* clean Ir(111), band of the rock of CH3 bonded to Si (mixed with the antisymmetric Si-C stretch of CH3 bonded to Si; the 2nd highest in wavenumber of 3 such; 2 modes per cell) at the reacting site after the step SiMe3* → SiMe2* + Me* (earlier: SiMe3(NMe2) dissociates at its bond to NMe2), A_cell = 1.0 nm²: r²SCAN+rVV10 (remark: the product may have lower forms) participation of the named motion in the band 72 %
* DB_N (back bonds to two Si) near the Si(110)/SiO₂ interface (nitrided SiO₂), 0.3 Å into the amorphous SiO2 from interface 2, total charge -1, reaction: N-H + H in a bond of the channel → bare N + H2: HISS (remark: one path at one site in one model; the bonds that change differ from those named; not checked against measurements) forward activation energy 1.40 eV, reverse barrier 0.76 eV, ΔE_rxn 0.64 eV
* CH₂CHCHCH₂_ads → CH₂CHCHCH_ads + H_ads on aluminum-terminated Ni₂Al₃(101̄1): RPBE//rev-vdW-DF2 (remark: not checked against measurements) ΔEr (each adsorbed species calculated separately) 0.54 eV
* shorted capacitor of polar (Pca21) Hf0.5Zr0.5O2 (001) on Ti-ended TiN(111) and under Al(111), 8 cation planes thick, ordered alloy, rock-salt TiN and fcc Al strained to fit the film, abrupt single-domain model, polarization counted from cubic fluorite, polarized away from the top interface: PBEsol on r²SCAN+rVV10 geometries (remark: the same calculation in HSE06 missed its lab check; the top electrode is strained by up to 6.9%; an electrode reconstructed; the film became distorted at an interface) electron SBH at the interface on the tail side of the polarization vector 1.09 eV, φBn at the interface where P points from the film into the electrode 0.29 eV, Φp (P pointing away from the interface) 2.89 eV, hole SBH at the interface on the head side of the polarization vector 3.69 eV
* amorphous Ga-Zn-O with Ga:Zn = 2:1, O atom (bonded to 3 Ga; 2.87 Å from the defect) at an O vacancy holding one H (charge +1; as H on metal; the missing O was bonded to 2 Ga and 2 Zn; nearest metals Zn at 1.9 Å, Ga at 1.9 Å, Zn at 2.4 Å, Ga at 2.4 Å and Zn at 3.4 Å): r²SCAN (remark: not checked against measurements; a learned potential made the glass; without the cell's charged background, about 0.2 eV higher per unit of positive charge; with the core hole its sign may differ) initial-state O 1s core-level binding energy shift relative to the O average in the defect-free film 0.62 eV, change in the atom's initial-state O 1s binding energy on introducing the defect 0.16 eV
* amorphous In-Ga-O with In:Ga = 1:2, O atom (bonded to 2 In and 2 Ga; 2.81 Å from the defect) at an O vacancy (charge 0; the missing O was bonded to 2 In and 1 Ga; nearest metals Ga at 1.5 Å, In at 1.8 Å, In at 2.3 Å, Ga at 3.4 Å and Ga at 3.4 Å): r²SCAN (remark: such values missed their lab check; a learned potential made the glass) oxygen-17 quadrupolar coupling C_Q 5.37 MHz, electric-field-gradient (EFG) asymmetry η 0.55
* wurtzite AlN (space group P6₃mc), point defect Hg_Al, charge 0, spin 1/2, about C3v symmetry, nucleus: Hg with 4 N at 2.16 to 2.27 Å, part of the defect, 2.27 Å from the atom with the most spin: HSE spin density integrated over the atom's Voronoi cell 0.097 electrons, s contribution to the site's PAW-sphere spin magnetisation -0.018 electrons, atomic p spin population ρp (PAW sphere) 0.028 electrons, d contribution to the site's PAW-sphere spin magnetisation 0.090 electrons
* amorphous InGaZnO₄ with 6.9 OH/nm², band of the O-H stretch of hydrogen-bonded OH bonded to Ga and In (one mode per cell) at the reacting site before the step O-H* + MoO2Cl2 → O-MoO2Cl* + HCl, A_cell = 1.2 nm²: r²SCAN+rVV10 (remark: such values missed their lab check in r2SCAN+rVV10; one small patch, and a learned potential made the glass; rough for a hydrogen-bonded group) anharmonic wavenumber estimated from a Morse potential 3111 1/cm
* zircon (ZrSiO₄), nearest-neighbor F_O–N_O pair, most favourable atomic arrangement for each defect charge: r²SCAN (remark: the supercell may bias an open shell's anisotropy; not checked against measurements) formation energy shift per percent of tensile biaxial (001) strain, q = +1, at EF = EV -68 meV/%, strain derivative of the defect formation energy for uniaxial stress along [100] (tensile strain positive), charge state +1, EF at the VBM, minimum over defect orientations -87 meV/%, upper limit over orientations of the formation energy vs. tensile strain slope, uniaxial stress along [100], charge +1, Fermi energy at the valence band edge 23 meV/%
* aqueous conversion of [Cu(C5H7O2)2(H2O)2] (octahedral, doublet, ligand bound by 4 carbonyl O) to [Cu(C5H7O2)2] (square planar, doublet, ligand bound by 4 carbonyl O), balanced by liquid water; ligand, in any protonation state: acetylacetonate: r²SCAN-D4/SMD//B3LYP-D4 with no outer waters (remark: not checked against measurements) standard Gibbs energy change (ΔG°, 25 °C) -7.4 kJ mol⁻¹
* reaction cyclo[C(CH3)N(CH3)SiH2N(CH3)]* → SiH2N(C(CH3)(NCH3))(CH3)* on Ni/Si-terminated NiSi(010) (axes b < a < c): rev-vdW-DF2 (remark: not checked against measurements) ΔEr (each adsorbed species calculated separately) -0.09 eV
* Ta (space group Im3̄m), Cr substituting for Ta at the (112) coherent twin boundary, translated along the interface relative to the ideal geometry: PBEsol on r²SCAN geometries (remark: not checked against measurements; the reference site may not be converged; this method finds another magnetic state) segregation energy at the site closest to the fault plane (negative = bound) 0.089 eV
* BCl3 adsorbed on bare Si(111), with adatoms and rest atoms (2×2), coverage 0.65 per nm², intact: HSE06-D3//r²SCAN+rVV10 (remark: the same calculation in r2SCAN+rVV10 missed its lab check; at best metastable, as a reacted form is lower in r2SCAN+rVV10) energy of adsorption, negative when adsorption is favorable -1.56 eV
* reaction AlH(CH₃)₂Cl* + RuCl(CO)₃* → Ru(CH₃)Cl(CO)₃* + AlH(CH₃)Cl* on the Al/Ru-terminated RuAl(110) surface: rev-vdW-DF2 (remark: this method puts whole depositions too far uphill) ΔEr (each adsorbed species calculated separately) -0.66 eV
* zinc-blende SiGe, point defect Mn_Si, an ordered alloy, charge -2, spin 5/2, about Td symmetry, nucleus: Ge with 3 Si at 2.37 Å and 1 Mn at 2.46 Å, 2.46 Å from the atom with the most spin, mean of 4 alike: PBEsol on HSE06 geometries spin density integrated over the atom's Voronoi cell 0.046 electrons
* [VO(C₆H₆O₇)(OH)(H₂O)] (solvent: water), distorted octahedral, singlet, ligand bound by 1 alcohol O and 2 carboxyl O, protonated at carboxyl O ×2; ligand, in any protonation state: citrate: ωB97M-V/SMD//B3LYP-D4 with no outer waters intrinsic atomic orbital (IAO) charge of the V atom 1.47 e, IAO group charge of cit -0.92 e, hydroxo ligand charge q(OH) from IAO population analysis -0.32 e, total IAO partial charge of the H₂O ligand 0.21 e, IAO-derived charge on the oxo (=O) ligand -0.44 e, charge of the most positive hydrogen atom in the intrinsic atomic orbital basis 0.450 e
* CuAu-type InGaAs₂, nearest-neighbor C_As–Hᵢ pair, In and Ga in alternate (001) planes (the real alloy is mostly random), charge 0, Cs symmetry, local vibrational mode: the 5th highest of 6: r²SCAN (remark: the structure may be metastable in r2SCAN) kinetic energy distribution (KED) fraction for the C atom in the defect 0.78, kinetic energy distribution (KED) fraction for the H atom in the defect 0.16, mode kinetic energy fraction on In at 2.21 Å from the defect C atom (higher value of 2 such neighbors) 0.03, mode kinetic energy fraction on In at 2.21 Å from the defect C atom (lower value of 2 such neighbors) 0.03, angle between the c axis and the displacement of the defect C atom 90 °
* reaction Rh(EtCp)(cod)* → Rh(cyclo[CH2CH2CHCHCH2CHCHCH])(EtCp)* + H* on Rh(111) precovered with 1.3 (EtCp) per nm², 1.57 nm² cell, cod: 1,5-cyclooctadiene: rev-vdW-DF2 (remark: this method missed its lab check on clean surfaces' barriers) forward activation barrier from the adsorbed reactant 0.54 eV, difference in gas-referenced transition-state energy between the covered and clean surfaces (covered − clean) 0.18 eV
* α-cristobalite SiO₂(101) with 4.9 single Si-OH groups per nm², reaction O-Fe(C5H5)* + H2 → O-FeH* + CpH (co-reactant's ligand exchange; following O-H* + FeCp2 → O-Fe(C5H5)* + CpH; the grafted Fe is bonded to one O and one OH of the surface), lateral cell area of 1.63 nm²: RPBE//r²SCAN+rVV10 (remark: r2SCAN+rVV10 missed its lab check on barriers) Ea from the adsorbed state 0.91 eV, transition-state energy relative to the separated reactants 1.10 eV, reverse reaction barrier relative to the adsorbed product state 0.74 eV, Ea,overall incl. desorption (largest energy increase from any state to a later one) 1.10 eV
* HfZrO₄ (space group Pc), point defect Co_Hf, polar orthorhombic phase, Hf and Zr in alternate (001) planes, charge 0, spin 5/2, about C1 symmetry, nucleus: Zr with 7 O at 2.05 to 2.29 Å, 3.65 Å from the atom with the most spin: PBEsol on HSE06 geometries (remark: hardly checked against measurements for such a metal; a lower, rearranged state exists; the isotropic part lacks core polarization) axial hyperfine parameter b of ⁹¹Zr (defined by A∥ = a + 2b) -0.60 MHz
* tin interstitial in amorphous SiOCN with 11% hydrogen, in charge state +2, EF = (E_VBM + E_CBM)/2, averaged over the most favourable site per cell: r²SCAN (remark: not checked against measurements; the glass is a bond-switching model) dissolution energy relative to bulk Sn 3.34 eV, solution energy with a gas-phase Sn atom as reference 0.22 eV
* h-BN, point defect Be_B, at the measured lattice, charge 0, spin 1/2, about C2v symmetry, nucleus: N with 3 B at 1.44 to 1.47 Å, 4.45 Å from the atom with the most spin: r²SCAN on HSE06 geometries (remark: the sign means little, as η is near 1) ¹⁴N nuclear quadrupole coupling constant 0.60 MHz
* nitrogen vacancy with an added fluorine atom near the interface of SiO₂ deposited on the polar faces of GaN, SiO₂/GaN interface 2, nitrogen-polar (0001̄) orientation of the GaN, 5.9 Å into the GaN: r²SCAN (remark: one site in one model; the same calculation in HSE06 missed its lab check) Et − Ev (+2/0), GaN 2.10 eV
* metal–ferroelectric–metal stack (P4mm PbZr₀.₅Ti₀.₅O₃ (001) film, TiN (001) electrodes, short-circuited), 16 cation planes thick, ending in (Zr,Ti)O2 below and PbO above, ordered alloy, rock-salt TiN strained to fit the film, abrupt single-domain model, polarized away from the top interface, planes counted from the interface that the polarization points away from: r²SCAN+rVV10 (remark: not checked against measurements; the electrode is strained by up to 5.5%) DOS at the Fermi level in cation layer 7 0.0051 per eV per cation, DOS at the Fermi level in cation layer 8 0.14 per eV per cation, DOS at the Fermi level in cation layer 9 0.0078 per eV per cation, DOS at the Fermi level in cation layer 10 0.22 per eV per cation, DOS at the Fermi level in cation layer 11 0.015 per eV per cation, DOS at the Fermi level in cation layer 12 0.40 per eV per cation